Simulation summary

Compound, Symmetry, Theory, Density of states at the Fermi level [per eV per atom]
SrSbAs, P2₁/m, r2SCAN+rVV10, 0.021
Ag₄Te, I4/m, r²SCAN, 0.14
Sc₃CoAl₃Si₂, P6̄2m, r²SCAN, 0.30
SrAu₆Ge₂, P4/mmm, r²SCAN, 0.28
Zr9Re4P, P63/mmc, r²SCAN, 0.92
ScPdZn₂, Fm3̄m, r²SCAN, 0.37
LaThN₂, R3̄m, r²SCAN, 0.33
Ni₂RhIr, Pmm2, r²SCAN, 1.15
Fe2PdPt6, C2/m, r²SCAN, 0.72
NbS₂, R3̄m, r2SCAN+rVV10, 0.63
Cs₃K(O₂)₃, R3̄c, r²SCAN, 1.04
SrAu₂In₂, I4/mmm, r²SCAN, 0.48
Hf₄AlC₂, Cmcm, r²SCAN, 0.39
Sr₂RhZn₄Ga₃, P4̄m2, r²SCAN, 0.38
Sr₂Pt₄Ge₃Sb, P4̄m2, r²SCAN, 0.44
CaNi₃PdB, P6/mmm, r²SCAN, 0.40
TiTa₃Cr₈, P3m1, r²SCAN, 0.66
ZrMnPt2, I4/mmm, r²SCAN, 0.26
Sc₆Ag₃Zn, P2₁/m, r²SCAN, 0.79
TaAgAl, P2₁/m, r²SCAN, 0.46
NiPdPtZn, I4̄m2, r²SCAN, 0.74
SrRh₅As₂, Immm, r²SCAN, 0.51
Mg₅Ni, Pmma, r²SCAN, 0.41
RbSrRu2O8, C2/m, r²SCAN, 0.44